First-principles data

- amorphous In-Ga-Zn oxide (In:Ga:Zn = 3:2:1), Ga atom (bonded to 4 O at 1.83 to 1.89 Å) (the lower in coupling of 2 such), defect-free, quenched sample 7: LAK on r2SCAN geometries (remark: such values missed their lab check; a learned potential made the glass) ⁷¹Ga quadrupolar coupling constant C_Q -13.7 MHz
- gaseous Rh(acac)(CO), name: (acetylacetonato)(carbonyl)rhodium: binary-encounter-Bethe (BEB) theory on G0W0 levels//ωB97X-D3(BJ) (remark: not checked against measurements) peak electron-impact total ionization cross section (TICS) 26.2 Å², position of the maximum in the electron ionisation cross-section 80 eV
- baddeleyite (ZrO2), Ga–Nb defect pair (Ga_Zr–Nb_Zr), charge +1, spin 1/2, about C1 symmetry, nucleus: Zr with 7 O at 2.04 to 2.31 Å, 2.31 Å from the atom with the most spin: PBEsol on HSE06 geometries (remark: a lower, rearranged state exists; the isotropic part is numerically unsure by about 3 MHz; the isotropic part lacks core polarization) a_iso(⁹¹Zr) 7.58 MHz
- MgO, Li–vacancy defect pair (Li_Mg–V_Mg), charge -1, spin 1, about C2v symmetry, nucleus: Mg with 6 O at 2.02 to 2.20 Å, 2.2 Å from the atom with the most spin, mean of 2 alike: PBEsol on HSE06 geometries ²⁵Mg NQCC 2.72 MHz, Voronoi spin population of the atom 0.008 electrons